Relaxed structures from a DFT study of interstitial C at the 1/2⟨111⟩ 71° mixed dislocation in Ta (Im-3m)

They can include metastable forms and reference structures, such as a clean host or a free molecule. Learned potentials proposed many of the starting structures, and made any amorphous part.

The defect in the dipole's cell (CTa414), relaxed in PBEsol with the first 210 atoms held:
415
Lattice="30.8487 0 -0.4737 1.2608 27.9065 0.4453 0 0 8.5265" pbc="T T T"
Ta 30.353 10.195 -0.191
Ta 30.56 5.538 -0.113
Ta 26.447 7.771 -0.126
Ta 18.468 7.927 -0.065
Ta 22.48 10.155 -0.084
Ta 14.782 10.532 0.032
Ta 18.66 12.712 -0.027
Ta 14.874 15.332 0.028
Ta 7.152 10.682 0.148
Ta 10.999 13.112 0.087
Ta 7.092 15.407 0.147
Ta 3.541 8.005 0.234
Ta 10.897 8.396 0.165
Ta 3.28 12.8 0.208
Ta 4.018 3.467 0.433
Ta 8.194 5.916 0.442
Ta 8.321 1.388 0.553
Ta 12.544 3.618 0.685
Ta 16.938 5.655 0.817
Ta 29.119 7.811 0.797
Ta 25.105 10.104 0.831
Ta 21.11 7.844 0.857
Ta 17.312 10.373 0.935
Ta 21.218 12.58 0.885
Ta 17.432 15.199 0.94
Ta 13.34 8.198 1.018
Ta 13.573 13.009 0.996
Ta 13.613 17.757 0.997
Ta 9.647 20.142 1.04
Ta 13.698 22.417 1.038
Ta 9.606 24.735 1.019
Ta 6.077 8.172 1.098
Ta 9.707 10.812 1.052
Ta 5.829 12.969 1.112
Ta 9.69 15.467 1.05
Ta 13.751 26.983 1.077
Ta 2.086 10.318 1.183
Ta 2.459 5.63 1.303
Ta 6.875 3.611 1.431
Ta 11.108 1.388 1.567
Ta 15.388 3.482 1.689
Ta 11.217 5.923 1.664
Ta 27.736 10.117 1.745
Ta 19.676 5.563 1.765
Ta 23.771 7.785 1.788
Ta 19.88 10.25 1.843
Ta 15.867 8.04 1.885
Ta 8.526 8.387 1.937
Ta 16.119 12.861 1.906
Ta 16.213 17.662 1.913
Ta 8.203 26.988 1.936
Ta 12.26 10.707 1.957
Ta 8.401 13.1 2.016
Ta 12.291 15.434 1.957
Ta 8.356 17.796 2.011
Ta 12.322 20.127 1.968
Ta 8.263 22.433 1.974
Ta 12.353 24.729 1.994
Ta 4.626 10.489 2.079
Ta 0.925 7.888 2.187
Ta 5.258 5.752 2.266
Ta 5.515 1.293 2.397
Ta 9.711 3.66 2.478
Ta 13.907 1.295 2.568
Ta 30.56 5.538 2.73
Ta 14.147 5.773 2.69
Ta 26.447 7.771 2.716
Ta 30.353 10.195 2.651
Ta 18.468 7.927 2.778
Ta 22.48 10.155 2.758
Ta 18.66 12.712 2.816
Ta 14.782 10.532 2.874
Ta 10.998 13.112 2.929
Ta 14.874 15.332 2.871
Ta 10.988 17.809 2.925
Ta 14.983 20.069 2.899
Ta 10.982 22.448 2.926
Ta 10.978 27.022 2.926
Ta 10.897 8.396 3.007
Ta 7.152 10.682 2.99
Ta 7.092 15.407 2.989
Ta 15.106 24.668 2.965
Ta 3.541 8.005 3.076
Ta 3.28 12.8 3.051
Ta 4.018 3.467 3.275
Ta 8.194 5.916 3.284
Ta 8.321 1.388 3.396
Ta 12.544 3.618 3.527
Ta 29.119 7.81 3.639
Ta 16.938 5.655 3.659
Ta 21.11 7.844 3.699
Ta 25.105 10.104 3.673
Ta 21.218 12.58 3.727
Ta 17.312 10.373 3.777
Ta 13.573 13.009 3.838
Ta 17.432 15.2 3.783
Ta 13.613 17.757 3.839
Ta 6.078 8.172 3.94
Ta 13.341 8.199 3.86
Ta 9.707 10.812 3.894
Ta 9.69 15.466 3.893
Ta 9.647 20.142 3.882
Ta 13.698 22.417 3.88
Ta 9.606 24.735 3.861
Ta 13.751 26.983 3.919
Ta 2.086 10.318 4.026
Ta 5.829 12.969 3.954
Ta 2.459 5.63 4.145
Ta 6.875 3.611 4.273
Ta 11.108 1.388 4.409
Ta 15.388 3.482 4.531
Ta 11.216 5.923 4.506
Ta 19.676 5.563 4.607
Ta 23.771 7.785 4.63
Ta 27.736 10.117 4.587
Ta 15.867 8.04 4.727
Ta 19.88 10.25 4.685
Ta 16.119 12.861 4.748
Ta 8.527 8.387 4.779
Ta 12.26 10.707 4.799
Ta 12.291 15.434 4.799
Ta 16.213 17.662 4.755
Ta 12.322 20.127 4.81
Ta 8.263 22.433 4.816
Ta 12.353 24.729 4.836
Ta 8.203 26.988 4.778
Ta 4.626 10.489 4.921
Ta 8.401 13.1 4.858
Ta 8.356 17.796 4.853
Ta 0.925 7.888 5.029
Ta 5.258 5.752 5.108
Ta 5.515 1.293 5.239
Ta 9.711 3.66 5.32
Ta 13.907 1.295 5.41
Ta 14.147 5.773 5.532
Ta 30.353 10.195 5.493
Ta 30.56 5.538 5.572
Ta 26.447 7.771 5.558
Ta 18.468 7.927 5.62
Ta 22.48 10.155 5.601
Ta 14.782 10.532 5.716
Ta 18.66 12.712 5.658
Ta 14.874 15.332 5.713
Ta 14.984 20.069 5.741
Ta 10.897 8.396 5.849
Ta 7.152 10.682 5.833
Ta 10.999 13.113 5.771
Ta 7.092 15.407 5.831
Ta 10.988 17.809 5.767
Ta 10.982 22.448 5.768
Ta 15.106 24.668 5.807
Ta 10.978 27.022 5.768
Ta 3.541 8.005 5.918
Ta 3.28 12.8 5.893
Ta 4.018 3.467 6.117
Ta 8.194 5.916 6.127
Ta 8.321 1.388 6.238
Ta 12.544 3.618 6.369
Ta 16.938 5.655 6.501
Ta 21.11 7.843 6.541
Ta 29.119 7.811 6.482
Ta 25.105 10.104 6.515
Ta 17.312 10.373 6.619
Ta 21.218 12.58 6.569
Ta 17.432 15.199 6.625
Ta 13.341 8.198 6.702
Ta 9.707 10.812 6.736
Ta 13.573 13.009 6.68
Ta 9.69 15.467 6.735
Ta 13.613 17.757 6.681
Ta 9.647 20.142 6.724
Ta 13.698 22.417 6.722
Ta 9.606 24.735 6.703
Ta 6.077 8.172 6.782
Ta 5.829 12.969 6.796
Ta 13.751 26.983 6.761
Ta 2.086 10.318 6.868
Ta 2.459 5.63 6.987
Ta 6.875 3.611 7.115
Ta 11.108 1.388 7.251
Ta 11.217 5.923 7.347
Ta 15.388 3.482 7.373
Ta 19.676 5.563 7.45
Ta 27.736 10.117 7.43
Ta 23.771 7.785 7.473
Ta 19.88 10.25 7.527
Ta 15.867 8.04 7.57
Ta 8.527 8.387 7.621
Ta 12.26 10.707 7.641
Ta 16.119 12.861 7.591
Ta 12.291 15.434 7.642
Ta 16.213 17.662 7.598
Ta 8.203 26.988 7.62
Ta 8.401 13.1 7.7
Ta 8.356 17.796 7.695
Ta 12.322 20.127 7.653
Ta 8.263 22.433 7.659
Ta 12.353 24.729 7.678
Ta 4.626 10.49 7.763
Ta 0.925 7.888 7.871
Ta 5.258 5.752 7.95
Ta 5.515 1.293 8.081
Ta 9.712 3.66 8.162
Ta 13.907 1.295 8.252
Ta 14.147 5.772 8.374
Ta 10.988 17.809 8.61
Ta 14.983 20.069 8.584
Ta 10.982 22.448 8.611
Ta 15.106 24.668 8.65
Ta 10.978 27.022 8.611
Ta 22.319 0.958 -0.181
Ta 18.203 3.351 -0.182
Ta 30.263 14.938 -0.192
Ta 26.489 3.192 -0.113
Ta 22.395 5.503 -0.125
Ta 26.4 12.443 -0.129
Ta 22.516 14.903 -0.077
Ta 26.375 17.096 -0.1
Ta 30.697 1.024 -0.044
Ta 19.166 22.253 0.097
Ta 23.497 24.327 0.182
Ta 19.354 26.751 0.194
Ta 27.809 26.617 0.301
Ta 27.911 22.018 0.555
Ta 16.723 1.162 0.705
Ta 25.109 0.928 0.806
Ta 20.981 3.253 0.785
Ta 25.112 5.473 0.826
Ta 29 12.5 0.772
Ta 25.09 14.799 0.844
Ta 28.937 17.207 0.784
Ta 25.169 19.566 0.803
Ta 29.252 3.238 0.859
Ta 21.306 17.371 0.89
Ta 5.402 26.891 0.95
Ta 17.626 19.985 0.977
Ta 5.533 22.376 1.031
Ta 1.219 24.445 0.96
Ta 5.74 17.72 1.106
Ta 21.986 22.126 1.068
Ta 26.253 24.492 1.055
Ta 17.885 24.558 1.09
Ta 1.967 15.111 1.185
Ta 1.7 19.91 1.162
Ta 22.154 26.638 1.166
Ta 30.582 26.623 1.348
Ta 2.676 1.156 1.411
Ta 30.844 22.155 1.528
Ta 19.529 1.036 1.682
Ta 31.468 17.414 1.686
Ta 27.9 0.937 1.801
Ta 23.741 3.201 1.753
Ta 27.833 5.484 1.779
Ta 23.798 12.477 1.803
Ta 27.687 14.795 1.755
Ta 23.825 17.208 1.814
Ta 19.972 15.048 1.852
Ta 27.557 19.481 1.864
Ta 20.228 19.872 1.87
Ta 4.062 24.585 1.927
Ta 4.321 20.024 2.047
Ta 16.419 22.348 1.991
Ta 0.73 12.632 2.15
Ta 4.517 15.278 2.083
Ta 20.713 24.421 2.056
Ta 16.541 26.882 2.062
Ta 25.096 22.067 2.168
Ta 24.927 26.614 2.183
Ta 1.188 3.331 2.304
C 27.126 23.078 2.3
Ta 29.093 24.252 2.323
Ta 22.322 0.954 2.669
Ta 26.492 3.19 2.727
Ta 18.203 3.35 2.661
Ta 22.395 5.5 2.717
Ta 26.398 12.44 2.712
Ta 30.266 14.928 2.652
Ta 26.379 17.085 2.73
Ta 22.753 19.705 2.735
Ta 30.035 19.687 2.667
Ta 30.693 1.018 2.797
Ta 22.517 14.901 2.766
Ta 18.779 17.539 2.82
Ta 2.564 26.752 2.81
Ta 2.796 22.285 2.936
Ta 19.165 22.252 2.937
Ta 6.85 24.683 2.893
Ta 6.976 20.103 2.96
Ta 23.541 24.321 3.041
Ta 19.352 26.748 3.033
Ta 3.16 17.594 3.05
Ta 27.762 26.565 3.171
Ta 16.725 1.161 3.547
Ta 28.172 21.78 3.547
Ta 25.113 0.909 3.648
Ta 20.981 3.251 3.629
Ta 29.001 12.498 3.615
Ta 28.943 17.184 3.626
Ta 25.192 19.536 3.633
Ta 29.251 3.231 3.7
Ta 25.112 5.468 3.669
Ta 25.09 14.794 3.684
Ta 21.307 17.372 3.731
Ta 17.627 19.985 3.818
Ta 1.225 24.451 3.796
Ta 5.403 26.891 3.792
Ta 5.741 17.719 3.949
Ta 21.977 22.135 3.907
Ta 5.539 22.375 3.873
Ta 17.889 24.557 3.931
Ta 1.968 15.111 4.027
Ta 1.709 19.902 4.006
Ta 26.411 24.216 4.027
Ta 22.165 26.621 4.006
Ta 30.572 26.614 4.182
Ta 2.675 1.154 4.254
Ta 30.919 22.15 4.382
Ta 19.537 1.031 4.525
Ta 31.471 17.416 4.535
Ta 27.897 0.924 4.64
Ta 23.739 3.192 4.597
Ta 27.832 5.48 4.621
Ta 23.798 12.476 4.645
Ta 27.691 14.787 4.597
Ta 19.971 15.048 4.695
Ta 23.828 17.208 4.651
Ta 27.541 19.388 4.75
Ta 20.228 19.872 4.71
Ta 16.418 22.347 4.833
Ta 4.064 24.586 4.768
Ta 4.518 15.276 4.926
Ta 4.324 20.023 4.889
Ta 20.709 24.423 4.896
Ta 16.543 26.881 4.904
Ta 0.731 12.632 4.993
Ta 24.865 21.99 4.996
Ta 24.967 26.549 4.999
Ta 1.187 3.329 5.144
Ta 29.229 24.287 5.177
Ta 22.332 0.939 5.51
Ta 18.205 3.349 5.502
Ta 30.266 14.928 5.496
Ta 29.999 19.749 5.503
Ta 30.699 1.023 5.639
Ta 26.49 3.183 5.569
Ta 22.395 5.499 5.558
Ta 26.399 12.44 5.555
Ta 22.516 14.901 5.605
Ta 26.373 17.059 5.584
Ta 22.746 19.703 5.578
Ta 18.778 17.537 5.662
Ta 6.848 24.683 5.736
Ta 2.565 26.753 5.653
Ta 6.975 20.102 5.803
Ta 2.804 22.284 5.784
Ta 19.162 22.253 5.781
Ta 3.161 17.593 5.894
Ta 23.55 24.304 5.874
Ta 19.355 26.747 5.875
Ta 27.766 26.531 5.995
Ta 27.914 21.958 6.266
Ta 16.723 1.161 6.388
Ta 25.117 0.91 6.486
Ta 20.983 3.248 6.47
Ta 29.252 3.234 6.539
Ta 25.112 5.47 6.51
Ta 29.002 12.498 6.458
Ta 25.087 14.791 6.531
Ta 28.945 17.202 6.477
Ta 25.176 19.518 6.485
Ta 21.307 17.373 6.574
Ta 1.227 24.448 6.648
Ta 5.404 26.893 6.634
Ta 17.624 19.984 6.66
Ta 5.538 22.375 6.715
Ta 5.74 17.719 6.792
Ta 1.696 19.905 6.848
Ta 21.961 22.132 6.75
Ta 17.888 24.558 6.774
Ta 22.164 26.625 6.844
Ta 1.966 15.115 6.869
Ta 26.378 24.26 6.861
Ta 30.574 26.624 7.023
Ta 2.678 1.156 7.096
Ta 30.846 22.165 7.22
Ta 19.53 1.037 7.365
Ta 23.738 3.2 7.438
Ta 27.688 14.796 7.444
Ta 31.466 17.422 7.374
Ta 27.907 0.949 7.484
Ta 27.833 5.483 7.463
Ta 23.798 12.477 7.488
Ta 19.971 15.047 7.536
Ta 23.83 17.2 7.501
Ta 27.544 19.495 7.573
Ta 20.219 19.87 7.553
Ta 4.067 24.586 7.611
Ta 4.316 20.027 7.731
Ta 16.419 22.348 7.676
Ta 20.703 24.425 7.741
Ta 16.543 26.881 7.746
Ta 0.731 12.634 7.835
Ta 4.516 15.278 7.768
Ta 24.872 22.017 7.803
Ta 24.963 26.564 7.823
Ta 1.188 3.33 7.988
Ta 29.209 24.312 7.99
Ta 30.007 19.735 8.348
Ta 22.732 19.685 8.412
Ta 18.776 17.537 8.504
Ta 2.561 26.753 8.495
Ta 6.973 20.103 8.645
Ta 2.786 22.287 8.627
Ta 6.85 24.683 8.578
Ta 3.155 17.598 8.734

The defect in the dipole's cell (CTa414), relaxed in PBEsol with the first 222 atoms held:
415
Lattice="30.8487 0 -0.4737 1.2608 27.9065 0.4453 0 0 8.5265" pbc="T T T"
Ta 18.21 3.347 -0.18
Ta 30.353 10.195 -0.191
Ta 22.396 5.496 -0.124
Ta 30.56 5.538 -0.113
Ta 26.447 7.771 -0.126
Ta 18.468 7.927 -0.065
Ta 22.48 10.155 -0.084
Ta 14.782 10.532 0.032
Ta 14.874 15.332 0.028
Ta 7.152 10.682 0.148
Ta 10.999 13.112 0.087
Ta 7.092 15.407 0.147
Ta 3.541 8.005 0.234
Ta 10.897 8.396 0.165
Ta 4.018 3.467 0.433
Ta 8.194 5.916 0.442
Ta 8.321 1.388 0.553
Ta 16.731 1.161 0.71
Ta 12.544 3.618 0.685
Ta 25.112 5.465 0.83
Ta 16.938 5.655 0.817
Ta 29.119 7.811 0.797
Ta 21.11 7.844 0.857
Ta 17.312 10.373 0.935
Ta 13.34 8.198 1.018
Ta 13.573 13.009 0.996
Ta 13.613 17.757 0.997
Ta 9.647 20.142 1.04
Ta 13.698 22.417 1.038
Ta 9.606 24.735 1.019
Ta 5.402 26.893 0.951
Ta 6.077 8.172 1.098
Ta 9.707 10.812 1.052
Ta 5.829 12.969 1.112
Ta 9.69 15.467 1.05
Ta 13.751 26.983 1.077
Ta 2.086 10.318 1.183
Ta 2.459 5.63 1.303
Ta 2.677 1.157 1.415
Ta 6.875 3.611 1.431
Ta 11.108 1.388 1.567
Ta 15.388 3.482 1.689
Ta 11.217 5.923 1.664
Ta 27.831 5.48 1.782
Ta 19.676 5.563 1.765
Ta 23.771 7.785 1.788
Ta 19.88 10.25 1.843
Ta 15.867 8.04 1.885
Ta 8.526 8.387 1.937
Ta 16.119 12.861 1.906
Ta 8.203 26.988 1.936
Ta 12.26 10.707 1.957
Ta 8.401 13.1 2.016
Ta 12.291 15.434 1.957
Ta 8.356 17.796 2.011
Ta 12.322 20.127 1.968
Ta 8.263 22.433 1.974
Ta 12.353 24.729 1.994
Ta 4.626 10.489 2.079
Ta 16.543 26.885 2.065
Ta 0.925 7.888 2.187
Ta 1.184 3.33 2.306
Ta 5.258 5.752 2.266
Ta 5.515 1.293 2.397
Ta 9.711 3.66 2.478
Ta 13.907 1.295 2.568
Ta 18.21 3.347 2.662
Ta 22.396 5.496 2.718
Ta 30.56 5.538 2.73
Ta 14.147 5.773 2.69
Ta 26.447 7.771 2.716
Ta 30.353 10.195 2.651
Ta 18.468 7.927 2.778
Ta 22.48 10.155 2.758
Ta 14.782 10.532 2.874
Ta 10.998 13.112 2.929
Ta 14.874 15.332 2.871
Ta 10.988 17.809 2.925
Ta 14.983 20.069 2.899
Ta 10.982 22.448 2.926
Ta 6.848 24.683 2.892
Ta 10.978 27.022 2.926
Ta 10.897 8.396 3.007
Ta 7.152 10.682 2.99
Ta 7.092 15.407 2.989
Ta 6.974 20.103 2.959
Ta 15.106 24.668 2.965
Ta 3.541 8.005 3.076
Ta 4.018 3.467 3.275
Ta 8.194 5.916 3.284
Ta 8.321 1.388 3.396
Ta 12.544 3.618 3.527
Ta 16.731 1.161 3.552
Ta 29.119 7.81 3.639
Ta 25.112 5.465 3.672
Ta 16.938 5.655 3.659
Ta 21.11 7.844 3.699
Ta 17.312 10.373 3.777
Ta 13.573 13.009 3.838
Ta 13.613 17.757 3.839
Ta 5.402 26.893 3.793
Ta 6.078 8.172 3.94
Ta 13.341 8.199 3.86
Ta 9.707 10.812 3.894
Ta 9.69 15.466 3.893
Ta 9.647 20.142 3.882
Ta 13.698 22.417 3.88
Ta 9.606 24.735 3.861
Ta 13.751 26.983 3.919
Ta 2.086 10.318 4.026
Ta 5.829 12.969 3.954
Ta 2.459 5.63 4.145
Ta 2.677 1.157 4.257
Ta 6.875 3.611 4.273
Ta 11.108 1.388 4.409
Ta 15.388 3.482 4.531
Ta 11.216 5.923 4.506
Ta 27.831 5.48 4.624
Ta 19.676 5.563 4.607
Ta 23.771 7.785 4.63
Ta 15.867 8.04 4.727
Ta 19.88 10.25 4.685
Ta 16.119 12.861 4.748
Ta 8.527 8.387 4.779
Ta 12.26 10.707 4.799
Ta 12.291 15.434 4.799
Ta 12.322 20.127 4.81
Ta 8.263 22.433 4.816
Ta 12.353 24.729 4.836
Ta 8.203 26.988 4.778
Ta 4.626 10.489 4.921
Ta 8.401 13.1 4.858
Ta 8.356 17.796 4.853
Ta 16.543 26.885 4.907
Ta 0.925 7.888 5.029
Ta 1.184 3.33 5.148
Ta 5.258 5.752 5.108
Ta 5.515 1.293 5.239
Ta 9.711 3.66 5.32
Ta 13.907 1.295 5.41
Ta 18.21 3.347 5.504
Ta 14.147 5.773 5.532
Ta 30.353 10.195 5.493
Ta 22.396 5.496 5.561
Ta 30.56 5.538 5.572
Ta 26.447 7.771 5.558
Ta 18.468 7.927 5.62
Ta 22.48 10.155 5.601
Ta 14.782 10.532 5.716
Ta 14.874 15.332 5.713
Ta 14.984 20.069 5.741
Ta 6.848 24.683 5.734
Ta 10.897 8.396 5.849
Ta 7.152 10.682 5.833
Ta 10.999 13.113 5.771
Ta 7.092 15.407 5.831
Ta 10.988 17.809 5.767
Ta 6.974 20.103 5.801
Ta 10.982 22.448 5.768
Ta 15.106 24.668 5.807
Ta 10.978 27.022 5.768
Ta 3.541 8.005 5.918
Ta 4.018 3.467 6.117
Ta 8.194 5.916 6.127
Ta 8.321 1.388 6.238
Ta 16.731 1.161 6.394
Ta 12.544 3.618 6.369
Ta 25.112 5.465 6.514
Ta 16.938 5.655 6.501
Ta 21.11 7.843 6.541
Ta 29.119 7.811 6.482
Ta 17.312 10.373 6.619
Ta 5.402 26.893 6.635
Ta 13.341 8.198 6.702
Ta 9.707 10.812 6.736
Ta 13.573 13.009 6.68
Ta 9.69 15.467 6.735
Ta 13.613 17.757 6.681
Ta 9.647 20.142 6.724
Ta 13.698 22.417 6.722
Ta 9.606 24.735 6.703
Ta 6.077 8.172 6.782
Ta 5.829 12.969 6.796
Ta 13.751 26.983 6.761
Ta 2.086 10.318 6.868
Ta 2.459 5.63 6.987
Ta 2.677 1.157 7.099
Ta 6.875 3.611 7.115
Ta 11.108 1.388 7.251
Ta 11.217 5.923 7.347
Ta 15.388 3.482 7.373
Ta 19.676 5.563 7.45
Ta 27.831 5.48 7.467
Ta 23.771 7.785 7.473
Ta 19.88 10.25 7.527
Ta 15.867 8.04 7.57
Ta 8.527 8.387 7.621
Ta 12.26 10.707 7.641
Ta 16.119 12.861 7.591
Ta 12.291 15.434 7.642
Ta 8.203 26.988 7.62
Ta 8.401 13.1 7.7
Ta 8.356 17.796 7.695
Ta 12.322 20.127 7.653
Ta 8.263 22.433 7.659
Ta 12.353 24.729 7.678
Ta 16.543 26.885 7.75
Ta 4.626 10.49 7.763
Ta 0.925 7.888 7.871
Ta 1.184 3.33 7.99
Ta 5.258 5.752 7.95
Ta 5.515 1.293 8.081
Ta 9.712 3.66 8.162
Ta 13.907 1.295 8.252
Ta 14.147 5.772 8.374
Ta 10.988 17.809 8.61
Ta 6.974 20.103 8.643
Ta 14.983 20.069 8.584
Ta 10.982 22.448 8.611
Ta 6.848 24.683 8.577
Ta 15.106 24.668 8.65
Ta 10.978 27.022 8.611
Ta 22.34 0.923 -0.154
Ta 30.246 14.985 -0.198
Ta 26.483 3.188 -0.102
Ta 26.415 12.441 -0.137
Ta 22.501 14.845 -0.082
Ta 30.703 1.039 -0.037
Ta 18.652 12.702 -0.026
Ta 19.178 22.26 0.098
Ta 3.274 12.807 0.209
Ta 19.379 26.739 0.207
Ta 23.605 24.277 0.265
Ta 27.791 26.571 0.372
Ta 28.062 22.126 0.525
C 26.343 20.9 0.569
Ta 25.111 0.905 0.837
Ta 20.984 3.239 0.794
Ta 25.111 10.096 0.832
Ta 29.009 12.523 0.768
Ta 25.1 14.755 0.831
Ta 28.898 17.294 0.772
Ta 24.979 19.319 0.845
Ta 29.245 3.24 0.865
Ta 21.212 12.556 0.89
Ta 17.415 15.189 0.939
Ta 21.251 17.328 0.875
Ta 17.605 19.993 0.959
Ta 5.545 22.366 1.028
Ta 1.284 24.477 0.962
Ta 5.73 17.716 1.101
Ta 1.675 19.915 1.132
Ta 22.024 22.097 1.079
Ta 17.905 24.561 1.096
Ta 1.944 15.133 1.178
Ta 22.21 26.59 1.197
Ta 26.445 24.311 1.319
Ta 30.614 26.656 1.366
Ta 30.939 22.194 1.52
Ta 19.553 1.016 1.696
Ta 27.744 10.12 1.743
Ta 27.692 14.836 1.742
Ta 31.425 17.459 1.671
Ta 27.894 0.947 1.827
Ta 23.734 3.182 1.768
Ta 23.808 12.449 1.799
Ta 19.947 15.026 1.846
Ta 23.767 17.063 1.829
Ta 20.174 19.855 1.847
Ta 16.2 17.663 1.908
Ta 27.468 19.565 1.852
Ta 4.086 24.587 1.928
Ta 4.314 20.013 2.035
Ta 16.426 22.359 1.989
Ta 4.504 15.281 2.081
Ta 20.76 24.399 2.079
Ta 0.726 12.65 2.151
Ta 25.171 21.948 2.197
Ta 24.997 26.523 2.211
Ta 29.302 24.361 2.34
Ta 30.249 14.982 2.645
Ta 29.977 19.797 2.643
Ta 22.34 0.922 2.689
Ta 26.483 3.187 2.74
Ta 26.416 12.44 2.703
Ta 26.353 17.095 2.714
Ta 22.654 19.642 2.682
Ta 30.701 1.037 2.805
Ta 18.654 12.705 2.816
Ta 22.498 14.841 2.768
Ta 18.745 17.524 2.812
Ta 2.594 26.771 2.819
Ta 2.822 22.279 2.93
Ta 19.182 22.261 2.94
Ta 3.134 17.599 3.039
Ta 19.382 26.736 3.049
Ta 3.275 12.806 3.051
Ta 23.614 24.268 3.105
Ta 27.789 26.558 3.219
Ta 28.107 22.079 3.395
Ta 20.983 3.239 3.636
Ta 29.009 12.524 3.611
Ta 28.892 17.302 3.616
Ta 25.11 0.899 3.68
Ta 29.245 3.239 3.707
Ta 25.111 10.095 3.674
Ta 21.214 12.557 3.734
Ta 25.103 14.764 3.673
Ta 21.259 17.333 3.718
Ta 25.034 19.44 3.68
Ta 17.416 15.19 3.781
Ta 17.606 19.994 3.801
Ta 1.285 24.475 3.804
Ta 5.731 17.715 3.944
Ta 22.032 22.101 3.923
Ta 5.544 22.366 3.871
Ta 17.906 24.561 3.937
Ta 1.945 15.131 4.02
Ta 1.683 19.915 3.977
Ta 22.209 26.593 4.038
Ta 26.44 24.253 4.153
Ta 30.615 26.658 4.207
Ta 30.904 22.187 4.36
Ta 19.553 1.016 4.538
Ta 31.42 17.461 4.515
Ta 23.733 3.183 4.61
Ta 27.743 10.121 4.585
Ta 23.808 12.453 4.642
Ta 27.693 14.841 4.585
Ta 27.891 0.947 4.666
Ta 19.951 15.027 4.689
Ta 23.792 17.118 4.655
Ta 16.199 17.664 4.749
Ta 27.431 19.624 4.651
Ta 20.172 19.857 4.685
Ta 16.425 22.359 4.831
Ta 4.083 24.586 4.771
Ta 4.504 15.281 4.923
Ta 4.313 20.013 4.879
Ta 20.757 24.404 4.92
Ta 0.725 12.651 4.993
Ta 25.028 21.962 5.038
Ta 25 26.514 5.051
Ta 29.287 24.362 5.18
Ta 22.34 0.921 5.531
Ta 26.414 12.445 5.546
Ta 30.247 14.982 5.488
Ta 26.358 17.121 5.55
Ta 22.645 19.643 5.522
Ta 29.936 19.798 5.48
Ta 30.702 1.037 5.646
Ta 26.483 3.188 5.582
Ta 22.506 14.852 5.606
Ta 18.654 12.703 5.658
Ta 18.745 17.523 5.652
Ta 2.593 26.77 5.66
Ta 2.816 22.278 5.774
Ta 19.175 22.262 5.782
Ta 3.275 12.807 5.894
Ta 3.13 17.6 5.883
Ta 23.605 24.267 5.941
Ta 19.378 26.739 5.891
Ta 27.787 26.566 6.058
Ta 28.073 22.089 6.191
Ta 25.11 0.903 6.522
Ta 20.984 3.239 6.478
Ta 29.246 3.239 6.549
Ta 25.112 10.096 6.515
Ta 29.007 12.526 6.452
Ta 25.1 14.767 6.514
Ta 28.889 17.307 6.461
Ta 25.004 19.421 6.494
Ta 21.215 12.56 6.575
Ta 17.417 15.19 6.622
Ta 21.254 17.327 6.557
Ta 17.605 19.995 6.643
Ta 1.282 24.473 6.646
Ta 5.543 22.366 6.713
Ta 5.729 17.715 6.786
Ta 1.67 19.916 6.821
Ta 21.992 22.105 6.754
Ta 17.906 24.563 6.781
Ta 1.942 15.134 6.862
Ta 22.204 26.598 6.879
Ta 26.437 24.278 6.986
Ta 30.614 26.659 7.046
Ta 30.899 22.19 7.2
Ta 19.552 1.016 7.38
Ta 27.743 10.121 7.428
Ta 27.689 14.839 7.425
Ta 31.415 17.466 7.355
Ta 27.892 0.95 7.511
Ta 23.733 3.184 7.451
Ta 23.808 12.451 7.482
Ta 19.948 15.024 7.532
Ta 23.782 17.104 7.49
Ta 27.388 19.648 7.513
Ta 20.168 19.851 7.53
Ta 16.199 17.665 7.591
Ta 4.084 24.585 7.613
Ta 4.31 20.014 7.721
Ta 16.424 22.359 7.674
Ta 0.724 12.652 7.835
Ta 4.503 15.282 7.766
Ta 24.976 21.977 7.828
Ta 20.752 24.406 7.766
Ta 24.995 26.523 7.891
Ta 29.313 24.393 8.006
Ta 29.929 19.807 8.315
Ta 26.355 17.098 8.386
Ta 22.63 19.639 8.354
Ta 18.742 17.52 8.498
Ta 2.595 26.771 8.503
Ta 2.811 22.278 8.614
Ta 3.129 17.6 8.724
